Task: estimate the r2SCAN+U result for MnBa2TeO6 in Fm-3m.
Answer: 5p orbital population per Ba atom (occupied states) 5.9, centre of gravity of the occupied Ba 5p states with respect to the top of the valence band -11.49 eV, 3d orbital population per Mn atom (occupied states) 5.2, centre of gravity of the occupied Mn 3d states with respect to the top of the valence band -2.64 eV, 5s orbital population per Te atom (occupied states) 0.7 and centre of gravity of the occupied Te 5s states with respect to the top of the valence band -10.30 eV

Q: What does r2SCAN+rVV10 give for K2Ag2TeSe4 in C2/m?
A: The 5p orbital population per Te atom (occupied states) is 3.1, the 4p orbital population per Se atom (occupied states) is 4.8 and the EF-referenced center of mass of the occupied Se 4p partial DOS is -2.62 eV.

Q: What does r²SCAN give for Zn5Ag4Sr2 in Fmmm?
A: The 4d orbital population per Ag atom (occupied states) is 9.9, the EF-referenced center of mass of the occupied Ag 4d partial DOS is -5.21 eV, the 3d orbital population per Zn atom (occupied states) is 10 and the EF-referenced center of mass of the occupied Zn 3d partial DOS is -7.53 eV.

Q: What does r²SCAN give for MnTiGe in P-62m?
A: The 4p orbital population per Ge atom (occupied states) is 3.4 and the EF-referenced center of mass of the occupied Ge 4p partial DOS is -3.38 eV.

Q: What does r²SCAN give for Zn15Rh2Sr2 in R-3m?
A: The 4d orbital population per Rh atom (occupied states) is 8.8, the EF-referenced center of mass of the occupied Rh 4d partial DOS is -2.06 eV, the 3d orbital population per Zn atom (occupied states) is 10 and the EF-referenced center of mass of the occupied Zn 3d partial DOS is -7.57 eV.

Q: What does r²SCAN give for CuTlO in I-4m2?
A: The 6s orbital population per Tl atom (occupied states) is 1.7, the centre of gravity of the occupied Tl 6s states with respect to the top of the valence band is -4.64 eV, the 6p orbital population per Tl atom (occupied states) is 1.0, the centre of gravity of the occupied Tl 6p states with respect to the top of the valence band is -3.44 eV, the 3d orbital population per Cu atom (occupied states) is 9.6 and the centre of gravity of the occupied Cu 3d states with respect to the top of the valence band is -1.86 eV.

Task: estimate the r²SCAN result for Ga4Au3La2Ge in P-4m2.
Answer: 5d orbital population per La atom (occupied states) 2.1, EF-referenced center of mass of the occupied La 5d partial DOS -2.50 eV, 4f orbital population per La atom (occupied states) 0.2, EF-referenced center of mass of the occupied La 4f partial DOS -1.88 eV, 5d orbital population per Au atom (occupied states) 9.5 and EF-referenced center of mass of the occupied Au 5d partial DOS -5.30 eV

Q: What does r2SCAN+U give for Mo2MnCsO8 in C2/m?
A: The 2p orbital population per O atom (occupied states) is 4.8 and the centre of gravity of the occupied O 2p states with respect to the top of the valence band is -2.83 eV.

Q: What does r2SCAN+rVV10 give for C10H6Cl4O2P2 in P2_1?
A: The 2p orbital population per C atom (occupied states) is 2.9, the centre of gravity of the occupied C 2p states with respect to the top of the valence band is -4.58 eV, the 1s orbital population per H atom (occupied states) is 0.7, the centre of gravity of the occupied H 1s states with respect to the top of the valence band is -5.54 eV, the 3p orbital population per P atom (occupied states) is 1.6 and the centre of gravity of the occupied P 3p states with respect to the top of the valence band is -5.72 eV.

Task: estimate the r²SCAN result for Ta4GeC2S in P-6m2.
Answer: 5d orbital population per Ta atom (occupied states) 3.9, EF-referenced center of mass of the occupied Ta 5d partial DOS -4.27 eV, 4s orbital population per Ge atom (occupied states) 1.4, EF-referenced center of mass of the occupied Ge 4s partial DOS -9.34 eV, 4p orbital population per Ge atom (occupied states) 2.9 and EF-referenced center of mass of the occupied Ge 4p partial DOS -3.49 eV

Q: What does r2SCAN+rVV10 give for C38H12F10N4 in P-1?
A: The 2p orbital population per F atom (occupied states) is 5.0 and the centre of gravity of the occupied F 2p states with respect to the top of the valence band is -7.56 eV.

Q: What does r²SCAN give for YCrOSe2 in C2/m?
A: The 4p orbital population per Se atom (occupied states) is 4.6 and the EF-referenced center of mass of the occupied Se 4p partial DOS is -3.63 eV.

Q: What does r²SCAN give for SnTlNaF6 in P312?
A: The 6s orbital population per Tl atom (occupied states) is 1.9, the centre of gravity of the occupied Tl 6s states with respect to the top of the valence band is -1.25 eV, the 6p orbital population per Tl atom (occupied states) is 0.3, the centre of gravity of the occupied Tl 6p states with respect to the top of the valence band is -2.92 eV, the 5s orbital population per Sn atom (occupied states) is 0.5 and the centre of gravity of the occupied Sn 5s states with respect to the top of the valence band is -6.49 eV.

Q: What does r2SCAN+U give for FeMg3O6 in R-3?
A: The 3d orbital population per Fe atom (occupied states) is 5.6, the EF-referenced center of mass of the occupied Fe 3d partial DOS is -5.26 eV, the 2p orbital population per O atom (occupied states) is 5.1 and the EF-referenced center of mass of the occupied O 2p partial DOS is -2.13 eV.

Task: estimate the r²SCAN result for AlRhPt2 in Cmmm.
Answer: 5d orbital population per Pt atom (occupied states) 8.9, EF-referenced center of mass of the occupied Pt 5d partial DOS -4.02 eV, 4d orbital population per Rh atom (occupied states) 8.3, EF-referenced center of mass of the occupied Rh 4d partial DOS -2.72 eV, 3p orbital population per Al atom (occupied states) 2.2 and EF-referenced center of mass of the occupied Al 3p partial DOS -4.98 eV

Task: estimate the r²SCAN result for InPd12Sb3 in P4/mmm.
Answer: 5s orbital population per Sb atom (occupied states) 1.6, EF-referenced center of mass of the occupied Sb 5s partial DOS -10.12 eV, 5p orbital population per Sb atom (occupied states) 3.0 and EF-referenced center of mass of the occupied Sb 5p partial DOS -5.10 eV

Q: What does r²SCAN give for ZnSr3Ge2O8 in P-3m1?
A: The 2p orbital population per O atom (occupied states) is 5.2 and the centre of gravity of the occupied O 2p states with respect to the top of the valence band is -1.73 eV.

Task: estimate the r2SCAN+rVV10 result for GeTe2 in I-42d.
Answer: 4s orbital population per Ge atom (occupied states) 1.4, centre of gravity of the occupied Ge 4s states with respect to the top of the valence band -9.55 eV, 4p orbital population per Ge atom (occupied states) 2.5, 5s orbital population per Te atom (occupied states) 1.8, centre of gravity of the occupied Te 5s states with respect to the top of the valence band -10.94 eV and 5p orbital population per Te atom (occupied states) 4.1

Task: estimate the r²SCAN result for Ru5Ta2Ge in Pbam.
Answer: 5d orbital population per Ta atom (occupied states) 3.7, EF-referenced center of mass of the occupied Ta 5d partial DOS -3.19 eV, 4d orbital population per Ru atom (occupied states) 7.3, EF-referenced center of mass of the occupied Ru 4d partial DOS -2.67 eV, 4s orbital population per Ge atom (occupied states) 1.3 and EF-referenced center of mass of the occupied Ge 4s partial DOS -9.84 eV

Task: estimate the r2SCAN+rVV10 result for Sn2MgPbBr8 in P2/m.
Answer: 4p orbital population per Br atom (occupied states) 5.5 and centre of gravity of the occupied Br 4p states with respect to the top of the valence band -2.38 eV

Q: What does r²SCAN give for AlPtScSi in Cmc2_1?
A: The 3p orbital population per Si atom (occupied states) is 3.0 and the EF-referenced center of mass of the occupied Si 3p partial DOS is -4.48 eV.

Task: estimate the r2SCAN+U result for Ru2FeBa3O9 in P6_3mc.
Answer: 2p orbital population per O atom (occupied states) 5.1 and EF-referenced center of mass of the occupied O 2p partial DOS -3.59 eV

Q: What does r²SCAN give for PdCdTeO6 in P-31c?
A: The 5p orbital population per Te atom (occupied states) is 1.2, the centre of gravity of the occupied Te 5p states with respect to the top of the valence band is -5.53 eV, the 2p orbital population per O atom (occupied states) is 5.0 and the centre of gravity of the occupied O 2p states with respect to the top of the valence band is -2.91 eV.

Task: estimate the r²SCAN result for SmMo2SbO9 in C2/c.
Answer: 5d orbital population per Sm atom (occupied states) 1.1, centre of gravity of the occupied Sm 5d states with respect to the top of the valence band -3.39 eV, 4d orbital population per Mo atom (occupied states) 3.4, centre of gravity of the occupied Mo 4d states with respect to the top of the valence band -4.24 eV, 5s orbital population per Sb atom (occupied states) 1.5 and centre of gravity of the occupied Sb 5s states with respect to the top of the valence band -5.63 eV

Q: What does r²SCAN give for TiCuBaSe3 in Cmcm?
A: The 4p orbital population per Se atom (occupied states) is 5.0 and the centre of gravity of the occupied Se 4p states with respect to the top of the valence band is -3.35 eV.

Task: estimate the r²SCAN result for AlCuFeTi in F-43m.
Answer: 3p orbital population per Al atom (occupied states) 2.8 and EF-referenced center of mass of the occupied Al 3p partial DOS -3.25 eV

Q: What does r²SCAN give for Sn6PbCe2La in Cmmm?
A: The 5s orbital population per Sn atom (occupied states) is 1.5, the EF-referenced center of mass of the occupied Sn 5s partial DOS is -7.00 eV, the 5p orbital population per Sn atom (occupied states) is 2.5 and the EF-referenced center of mass of the occupied Sn 5p partial DOS is -2.29 eV.

Q: What does r²SCAN give for K4CrO4(NO3)2 in P21/c?
A: The 2p orbital population per O atom (occupied states) is 4.6 and the centre of gravity of the occupied O 2p states with respect to the top of the valence band is -2.30 eV.

Q: What does r²SCAN give for Rh4Sc in I4/m?
A: The 3d orbital population per Sc atom (occupied states) is 1.8, the EF-referenced center of mass of the occupied Sc 3d partial DOS is -2.53 eV, the 4d orbital population per Rh atom (occupied states) is 8.2 and the EF-referenced center of mass of the occupied Rh 4d partial DOS is -2.69 eV.

Task: estimate the r²SCAN result for ZrMgSc in P4/nmm.
Answer: 3d orbital population per Sc atom (occupied states) 1.8, EF-referenced center of mass of the occupied Sc 3d partial DOS -0.84 eV, 4d orbital population per Zr atom (occupied states) 3.4 and EF-referenced center of mass of the occupied Zr 4d partial DOS -1.07 eV

Q: What does r²SCAN give for Y6C2OSe3 in C2/m?
A: The 4p orbital population per Se atom (occupied states) is 4.6 and the EF-referenced center of mass of the occupied Se 4p partial DOS is -4.48 eV.

Q: What does r²SCAN give for SnMn3N antiperovskite?
A: The 2p orbital population per N atom (occupied states) is 4.4 and the EF-referenced center of mass of the occupied N 2p partial DOS is -5.80 eV.